Computed values

## the reaction ZrCl4* → ZrCl3* + Cl* on Al-terminated D023-ZrAl3(110)
r²SCAN+rVV10//rev-vdW-DF2 results
remark: this method puts whole depositions too far uphill
ΔEr (each adsorbed species calculated separately): 0.55 eV

## HCHO* dissociation to CH2* + O* over ε-TaN(10-11) with N termination
RPBE//rev-vdW-DF2 results
remark: not checked against measurements
ΔEr (each adsorbed species calculated separately): -1.42 eV

## amorphous MgSiO3 network, reaction Si-O + H2 → Si-H + H-O of one molecule with one Si-O bond, one typical bond, r(Si–O) = 1.73 Å, CN(attacked Si) = 4 O, CN(leaving O) = 2 Si + 1 Mg, θ at O = 94°, 158° relative to the bond
rev-vdW-DF2 on r²SCAN+rVV10 geometries results
remark: the same calculation in r2SCAN+rVV10 missed its lab check on reaction energies; a learned potential made the glass; other bonds change too; the search is unsure in glasses with a metal
reaction energy relative to the gas-phase molecule and the pristine glass (negative = exothermic): 1.92 eV

## reaction AlCpCl* → Al(Cp)* + Cl* on Al/Cu-terminated θ-CuAl2(101)
optB88-vdW//rev-vdW-DF2 results
remark: this method puts whole depositions too far uphill
ΔEr (each adsorbed species calculated separately): 0.04 eV

## the reaction CHCF2* → CCF2* + H* on Rh(100)
rev-vdW-DF2 results
remark: not checked against measurements
ΔEr (each adsorbed species calculated separately): -0.46 eV

## surface step Al(acac)(CH3)* → Al(CH3)* + acac* on NiAl(100), Al-terminated slab, acac: acetylacetonate
r²SCAN+rVV10//rev-vdW-DF2 results
remark: this method puts whole depositions too far uphill
ΔEr (each adsorbed species calculated separately): 0.24 eV

## reaction Mo(CH3NCH2)(N(CH3)2)3* → Mo(N(CH3)2)3* + CH3NCH2* on Si-terminated Mo5Si3(110)
optB88-vdW//rev-vdW-DF2 results
remark: this method puts whole depositions too far uphill
ΔEr (each adsorbed species calculated separately): -1.35 eV

## Si(100)-(2×1), with one NH2 and one H on each dimer, and every NH2 on the same side of the row, etch step (*Si)2(*SiH)Si(NH2) + HCl(g) → (*Si)2SiCl(NH2) + *SiH2 (HCl breaking the Si-Si dimer bond), 1.18 nm² cell
RPBE//r²SCAN+rVV10 results
remark: not checked against measurements
reaction energy ΔEr (product relative to isolated reactants): -0.25 eV

## reaction Ni(tmeda)Cl2* → Ni(CH3N(CH2)CH2CH2N(CH3)CH3)Cl2* + H* on Al-terminated Ni2Al3(10-11), tmeda: tetramethylethylenediamine
RPBE//rev-vdW-DF2 results
remark: this method puts whole depositions too far uphill; may be bound too weakly, as this method favours another spin
ΔEr (each adsorbed species calculated separately): -0.16 eV

## Si0.5Ge0.5(100)-(2×1), with one Cl on each dimer atom, etch step H(g) → H (on its neighbour Si), with the surface's Ge-Si parted (the first reaction of H• near the Ge-Si dimer bond of (*Si)2(*SiCl)GeCl), near the site: one Si atom starts bonded to Cl at 2.04, Ge at 2.38, Ge at 2.39, Ge at 2.46 Å, 1.22 nm² cell
rev-vdW-DF2//r²SCAN+rVV10 results
remark: not checked against measurements; its electronic state is in doubt; one random arrangement of the alloy
ΔE from the separated reactants to the product: -1.30 eV

## the reaction Hf(N(CH3)2)3(Cp)* + H* → Hf(N(CH3)2)3* + CpH* on Hf/N-terminated HfN(100)
RPBE//rev-vdW-DF2 results
remark: this method puts whole depositions too far uphill
ΔEr (each adsorbed species calculated separately): -0.81 eV

## clean Ge(001)-(2×1) apart from the reaction site, reaction In(CH3)2* → InCH3* + CH3* (decomposition of an adsorbed fragment; the group's CH3 moves to a surface Ge atom that is three or more bonds from its site, and its In atom bonds to a surface Ge atom that is two bonds from its site) at the two atoms of one dimer (Ge-In(CH3)2 and Ge-CH3), 2.56 nm² supercell
RPBE//r²SCAN+rVV10 results
remark: not checked against measurements; the reference surface relaxed to a lower form
reaction energy (ΔE_rxn): -0.52 eV
reaction energy to the product at the most stable site found: -0.81 eV

## a-SiO2 with 2.1 OSiMe3/nm² and 2.1 OH/nm², etch step (*O)3Si(OH) + HF(g) + NH3(g) → (*O)2SiF(OH) + *OH + NH3(g) (HF breaking the Si-O back bond, with NH3 as the proton's relay), Si site with initial Si-O bond lengths of 1.60, 1.61, 1.62 and 1.65 Å, cleavage of the 1.61 Å bond, 1.45 nm² surface cell
RPBE//r²SCAN+rVV10 results
remark: not checked against measurements; one patch of a glass that a learned potential made; one site of one small amorphous model
energy of reaction for infinitely separated reactants and products: 1.30 eV
ΔE_rxn (separated reactants → separated products, best site found): -0.65 eV
ΔE_rxn from isolated reactants to adsorbed products (before desorption): 1.07 eV

## scission of surface-bound CHCCH into surface-bound CHC and CH on Ir(100)
optB88-vdW//rev-vdW-DF2 results
remark: not checked against measurements
ΔEr (each adsorbed species calculated separately): -0.72 eV

## the reaction Si3H8* + F* → SiH3SiH2SiH2* + HF* on Si-terminated ZrSi2(021) (axes c < a < b)
RPBE//rev-vdW-DF2 results
remark: not checked against measurements; an adsorbed state has a lower form, perhaps behind a barrier; a pose with a barely broken bond is lower
ΔEr (each adsorbed species calculated separately): 0.14 eV

## the reaction Ti(CH3)2Cp2* + H* → Ti(CH3)2(Cp)* + CpH* on Si-terminated TiSi(210) (axes b < c < a)
optB88-vdW//rev-vdW-DF2 results
remark: this method puts whole depositions too far uphill
ΔEr (each adsorbed species calculated separately): -0.35 eV

## H-covered Ge(001)-2×1, reaction SiH3(g) + H* → SiH4(g) (abstraction by a radical) at a surface Sn atom next to Ge, 2.56 nm² supercell
RPBE//r²SCAN+rVV10 results
remark: not checked against measurements
E_rxn (separated products vs. separated reactants): -1.26 eV
energy of reaction from isolated reactants to adsorbed products, before any product desorbs: -1.09 eV
energy of desorption of the gaseous product: -0.17 eV

## the reaction N2H4* → 2 NH2* on Ru(0001) precovered with 5.9 CH3 per nm², 1.02 nm² cell
r²SCAN+rVV10//rev-vdW-DF2 results
remark: not checked against measurements
ΔEr (each adsorbed species calculated separately): -1.60 eV

## CoH(PF3)4* → CoH(PF3)3* + PF3* on Co/Si-terminated CoSi2(110)
optB88-vdW//rev-vdW-DF2 results
remark: this method puts whole depositions too far uphill
ΔEr (each adsorbed species calculated separately): -2.20 eV

## reaction Ru(acac)2* → Ru(CH3C(O)CHC(CH2)O)(acac)* + H* on Al/Ru-terminated RuAl(110), acac: acetylacetonate
rev-vdW-DF2 results
remark: this method puts whole depositions too far uphill
ΔEr (each adsorbed species calculated separately): -0.04 eV

## amorphous SiOCN network in which 11% of the atoms are hydrogen (simulation cell Si40O40N18C10H14), reaction Si-O + HCl → Si-Cl + H-O of one molecule with one Si-O bond, scission of a representative 1.62 Å bond, with 3 O and 1 N around the attacked silicon and 2 Si subtending 120° at the leaving oxygen
PBE0-D3(BJ) on r²SCAN+rVV10 geometries results
remark: the same calculation in r2SCAN+rVV10 missed its lab check on reaction energies; the glass is a bond-switching model; the attacked bond doesn't fully break
reaction energy relative to the gas-phase molecule and the pristine glass (negative = exothermic): 1.37 eV

## the reaction HI* → H* + I* on Mo(110) precovered with 6.2 Br per nm², 1.12 nm² cell
r²SCAN+rVV10//rev-vdW-DF2 results
remark: not checked against measurements
ΔEr (each adsorbed species calculated separately): -2.43 eV

## fluorinated β-phase Ga2O3(010) with 11.6 F per square nanometre, ligand transfer F* + SiH2Cl2 → Cl* + SiH2FCl, which hands Cl to a top Ga atom (originally bonded to 3 F and 2 O), 1.37 nm² supercell
HSE06-D3(BJ)//r²SCAN+rVV10 results
remark: not checked against measurements; the ligand ends on another atom; the surface is metastable, as it has a lower form
reaction energy at infinite separation of both reactants and products: -0.81 eV
ΔE_des of the gaseous product: 0.13 eV

## dissociation of adsorbed Co(CO)2 into adsorbed Co(CO) and CO on the Al/Co-terminated CoAl(110) surface already bearing 6.6 CO per nm², supercell area of 0.91 nm²
optB88-vdW//rev-vdW-DF2 results
remark: this method puts whole depositions too far uphill; the program warned about an electronic state; the layer rearranges into a higher form than its reference, and a lower one may exist
ΔEr (each adsorbed species calculated separately): 0.15 eV

## reaction Ti(N(CH3)2)3(Cp)* → Ti(N(CH3)2)3* + (Cp)* on Si-terminated C49-TiSi2(021) (axes a < c < b)
RPBE//rev-vdW-DF2 results
remark: this method puts whole depositions too far uphill
ΔEr (each adsorbed species calculated separately): 0.01 eV

## the reaction CNH* → NH* + C* on Si/Ti-terminated Ti5Si3(0001)
r²SCAN+rVV10//rev-vdW-DF2 results
remark: not checked against measurements; run without spin, with rev-vdW-DF2's change with spin added; the program warned about an electronic state; an adsorbed atom has sunk below the surface
ΔEr (each adsorbed species calculated separately): -3.50 eV

## reaction Si3H8* → SiH3SiH2* + SiH3* on Si-terminated IrSi(011) (axes b < a < c) precovered with 8.9 Cl per nm², supercell area of 1.57 nm²
RPBE//rev-vdW-DF2 results
remark: not checked against measurements
ΔEr (each adsorbed species calculated separately): -0.47 eV

## hydroxylated monoclinic HfO2(-111), with 2.3 terminal OH, 2.3 bridging OH and 2.3 H2O per nm², reaction O-H* + ZnEt2 → O-ZnEt* + C2H6 (first ligand exchange), 1.31 nm² cell
rev-vdW-DF2//r²SCAN+rVV10 results
remark: not checked against measurements; other bonds change too
E_rxn (separated products vs. separated reactants): -1.01 eV
energy of reaction from isolated reactants to adsorbed products, before any product desorbs: -1.23 eV
energy of desorption of the gaseous product: 0.22 eV

## bare tetragonal W2N(001), of the β-Mo2N type, etch step HCl(g) → Cl (on 1 W) + H (on 1 W) (HCl splitting its H-Cl bond, starting over W and N), 1.46 nm² supercell
rev-vdW-DF2//r²SCAN+rVV10 results
remark: not checked against measurements; its electronic state is in doubt; the surface is metastable, as it has a lower form
ΔE from the separated reactants to the product: -2.45 eV

## bare (110) surface of In0.5Ga0.5As, etch step *Ga + *AsH2 + HF(g) → *Ga-F + AsH3(g) (HF turning AsH2 into AsH3, with its F going to Ga; once the site has reacted with 2 HF), cell area 1.46 nm²
HSE06-D3(BJ)//r²SCAN+rVV10 results
remark: not checked against measurements; other bonds change too; the alloy is an ordered stand-in
ΔE_rxn (separated reactants → separated products, best site found): 0.64 eV

## otherwise unpassivated GaSb(110) surface, reaction H* + H* → H2(g) (recombinative desorption) at two bonded surface atoms (Ga-H and Sb-H), 1.58 nm² supercell
rev-vdW-DF2//r²SCAN+rVV10 results
remark: not checked against measurements
ΔE_rxn (separated products): -0.18 eV
energy of reaction to the adsorbed products (desorption not included): -0.23 eV
energy of desorption of the gaseous product: 0.05 eV